{"formula": "10^20.2 cm⁻³ Mg-doped CuGaSe2 from growth at 950 °C, Cu share 1 and anion share 1", "xc": "r2SCAN", "acceptor binding energy [eV]": 0.0408}
{"formula": "AlGaP2/Si with an anion-terminated interface at +0% strain", "xc": "PBEsol", "absolute barrier strain [%]": 0.367}